- zinc-blende boron arsenide, Si_B-Si_B pair: HSE06 Eb (positive if bound) for p-type limit, EF = Ev -0.47 eV, Eb (positive if bound) for EF = Ev + Eg/2 -0.47 eV, Eb (positive if bound) for n-type limit, EF = Ec 0.25 eV, Eb (positive if bound) for neutral pair from neutral constituents 0.25 eV
- ferroelectric orthorhombic hafnia, Al_Hf-Sr_Hf pair: PBE0 (remark: the host may rearrange around Al_Hf–Sr_Hf(0)) Eb (positive if bound) for Al_Hf^{0} + Sr_Hf^{0} -> (Al_Hf-Sr_Hf)^{0} 1.26 eV
- monoclinic ZrO2 (space group P21/c), Hf on Zr's site next to Nb on Zr's site: HSE06 Eb (positive if bound) for Hf_Zr^{0} + Nb_Zr^{+} -> (Hf_Zr-Nb_Zr)^{+} 0.01 eV, Eb (positive if bound) for Hf_Zr^{0} + Nb_Zr^{0} -> (Hf_Zr-Nb_Zr)^{0} 0.00 eV, Eb (positive if bound) for Hf_Zr^{0} + Nb_Zr^{-} -> (Hf_Zr-Nb_Zr)^{-} 0.01 eV
- wurtzite aluminum nitride (space group P6_3mc), C_N-O_N pair: HSE06 Eb (positive if bound) for C_N^{+} + O_N^{+} -> (C_N-O_N)^{2+} -0.40 eV, Eb (positive if bound) for C_N^{0} + O_N^{+} -> (C_N-O_N)^{+} 0.09 eV, Eb (positive if bound) for C_N^{-} + O_N^{+} -> (C_N-O_N)^{0} 0.64 eV, Eb (positive if bound) for C_N^{-} + O_N^{-} -> (C_N-O_N)^{2-} -0.21 eV
- 4H-SiC (space group P63mc), N on C's site next to Sc on Si's site: HSE06 Eb (positive if bound) for N_C^{+} + Sc_Si^{-} -> (N_C-Sc_Si)^{0} 1.46 eV
- β-Si3N4 (space group P63/m), P on Si's site next to interstitial H: HSE06 (remark: some electrons of P_Si–H_i(-4) may be the host's own; P_Si–H_i(-4) may not be converged; some electrons of P_Si(-3) may be the host's own) Eb (positive if bound) for P_Si^{3-} + H_i^{-} -> (P_Si-H_i)^{4-} 0.14 eV
- α-aluminum oxide, Zn_Al-Cu_i pair: PBE0 (remark: the host may rearrange around Zn_Al–Cu_i(-2); Zn_Al–Cu_i can rearrange into a lower defect; the host may rearrange around Cu_i(-1)) Eb (positive if bound) for Zn_Al^{-} + Cu_i^{-} -> (Zn_Al-Cu_i)^{2-} 0.17 eV
- diamond cubic silicon, As_Si-Pt_Si pair: r²SCAN Eb (positive if bound) for As_Si^{+} + Pt_Si^{0} -> (As_Si-Pt_Si)^{+} 0.46 eV, Eb (positive if bound) for As_Si^{+} + Pt_Si^{-} -> (As_Si-Pt_Si)^{0} 0.69 eV
- β-gallium(III) oxide, S_O-Ga_i pair: PBE0 (remark: S_O–Ga_i(+7) may not be converged; S_O(+4) may not be converged; the host may rearrange around S_O(+4)) Eb (positive if bound) for S_O^{4+} + Ga_i^{3+} -> (S_O-Ga_i)^{7+} -2.48 eV
- HfZrO4 (space group Pc), Ga on Hf's site next to Ti on Hf's site, an ordered alloy: PBE0 (remark: the host may rearrange around Ga_Hf–Ti_Hf(+1); the host may rearrange around Ga_Hf(+1)) Eb (positive if bound) for Ga_Hf^{+} + Ti_Hf^{0} -> (Ga_Hf-Ti_Hf)^{+} 0.37 eV
- α-quartz silicon dioxide, C_Si-V_O pair: PBE0 (remark: C_Si–v_O(+2) may not be converged) Eb (positive if bound) for C_Si^{0} + V_O^{2+} -> (C_Si-V_O)^{2+} 3.25 eV
- Si2N2O (space group Cmc21), Al on Si's site next to F on O's site: HSE06 Eb (positive if bound) for p-type limit, EF = Ev 0.74 eV, Eb (positive if bound) for EF = Ev + Eg/2 1.57 eV, Eb (positive if bound) for n-type limit, EF = Ec -0.43 eV